Simulation summary

Calculations on an O atom (bonded to 2 In and 1 Ga; 3.50 Å from the defect) at an O vacancy holding one H (charge -1; as H on metal; the missing O was bonded to 2 In and 1 Ga; nearest metals In at 1.6 Å, Ga at 1.8 Å, In at 2.5 Å, Ga at 3.1 Å and Ga at 3.3 Å) in amorphous In-Ga oxide (In:Ga = 1:2) with r2SCAN (remark: such values missed their lab check; a learned potential made the glass; metals trap two of the electrons, and in HSE06 such forms are almost never as stable as charge +1) yield a quadrupole coupling C_Q of ¹⁷O of 5.34 MHz and a field-gradient asymmetry η of 0.27.
With rev-vdW-DF2, we obtain for the reaction W(C6H6)* → W(cyclo[CCHCHCHCHCH])* + H* on W(110) a C-H distance in the transition state (breaking bond) of 1.68 Å, a magnitude of the transition state's imaginary frequency (rigid slab) of 1090 cm-1, a net Bader charge on the adsorbate in the transition state of -1.48 e and a zero-point correction to the forward barrier of -0.17 eV.